We ran HSE06 on Ti$_{4}$InSnC$_{2}$ (titanium indium tin carbide) (space group P$\bar{6}$m2) and found that its elastic constant C33 is 287.8 GPa, its elastic constant C44 is 104.9 GPa, its Poisson's ratio (Hill average) is 0.201, its longitudinal speed of sound in a polycrystal is 6.844 km/s, its transverse speed of sound in a polycrystal is 4.189 km/s and its elastic Debye temperature is 561.5 K. When CsAgO (cesium silver oxide) (space group I4/mmm) is calculated with r²SCAN, the elastic constant C33 is 46.92 GPa, the elastic constant C44 is 5.64 GPa, the Poisson's ratio (Hill average) is 0.335, the longitudinal speed of sound in a polycrystal is 2.663 km/s, the transverse speed of sound in a polycrystal is 1.328 km/s and the elastic Debye temperature is 147.6 K. We ran HSE06 on Rh3Cu2 (space group R-3m) and found that its elastic constant C33 is 349.9 GPa, its elastic constant C44 is 82.82 GPa, its Poisson's ratio (Hill average) is 0.287, its longitudinal speed of sound in a polycrystal is 5.605 km/s, its transverse speed of sound in a polycrystal is 3.064 km/s and its elastic Debye temperature is 432.5 K. We ran PBEsol on Ta5Mn4Ni (space group P4/mmm) and found that its elastic constant C33 is 359.2 GPa, its elastic constant C44 is 77.08 GPa, its Poisson's ratio (Hill average) is 0.343, its longitudinal speed of sound in a polycrystal is 5.103 km/s, its transverse speed of sound in a polycrystal is 2.493 km/s and its elastic Debye temperature is 346.6 K. When Fr$_{3}$HCl$_{2}$ (space group P$\bar{3}$m1) is calculated with HSE06, the elastic constant C33 is 16.74 GPa, the elastic constant C44 is 8.11 GPa, the Poisson's ratio (Hill average) is 0.274, the longitudinal speed of sound in a polycrystal is 1.947 km/s, the transverse speed of sound in a polycrystal is 1.086 km/s and the elastic Debye temperature is 102.9 K. When LaZnGe (lanthanum zinc germanide) (space group P6$_{3}$/mmc) is calculated with HSE06, the elastic constant C33 is 114.8 GPa, the elastic constant C44 is 59.02 GPa, the Poisson's ratio (Hill average) is 0.190, the longitudinal speed of sound in a polycrystal is 4.822 km/s, the transverse speed of sound in a polycrystal is 2.982 km/s and the elastic Debye temperature is 343.0 K. When ZnTe (zinc telluride) (space group R3m) is calculated with PBEsol, the elastic constant C33 is 97.82 GPa, the elastic constant C44 is 19.98 GPa, the Poisson's ratio (Hill average) is 0.294, the longitudinal speed of sound in a polycrystal is 3.778 km/s, the transverse speed of sound in a polycrystal is 2.039 km/s and the elastic Debye temperature is 223.4 K. Measurements on ZnTe (F-43m) find a Poisson's ratio of 0.31, a longitudinal speed of sound of 3.8 km/s (298 K) and a Debye temperature of 223 K. We ran r2SCAN+D3(BJ) on Hf$_{3}$SnS$_{7}$Se (space group P3m1) and found that its elastic constant C33 is 35.14 GPa, its elastic constant C44 is 9.91 GPa and its Poisson's ratio (Hill average) is 0.222. We ran PBEsol on AlMo$_{8}$ intermetallic (space group I4/mmm) and found that its elastic constant C33 is 454.8 GPa, its elastic constant C44 is 104.2 GPa, its Poisson's ratio (Hill average) is 0.307, its longitudinal speed of sound in a polycrystal is 6.468 km/s, its transverse speed of sound in a polycrystal is 3.415 km/s and its elastic Debye temperature is 458.8 K. We ran rev-vdW-DF2 on LiO$_{2}$I (space group P4$_{2}$/ncm) and found that its elastic constant C33 is 66.20 GPa, its elastic constant C44 is 11.61 GPa and its Poisson's ratio (Hill average) is 0.306. We ran PBEsol on rhombohedral Zn4CsP3 (space group R-3m) and found that its elastic constant C33 is 94.32 GPa, its elastic constant C44 is 26.81 GPa, its Poisson's ratio (Hill average) is 0.248, its longitudinal speed of sound in a polycrystal is 4.551 km/s, its transverse speed of sound in a polycrystal is 2.635 km/s and its elastic Debye temperature is 316.9 K. We ran r²SCAN on Sr$_{2}$Cu$_{2}$BiSb (strontium copper bismuth antimonide) (space group P$\bar{4}$m2) (using the Ca$_{2}$Cu$_{2}$BiSb cell parameters) and found that its elastic constant C33 is 164.9 GPa, its elastic constant C44 is 23.25 GPa, its Poisson's ratio (Hill average) is 0.308, its longitudinal speed of sound in a polycrystal is 4.146 km/s, its transverse speed of sound in a polycrystal is 2.183 km/s and its elastic Debye temperature is 253.3 K.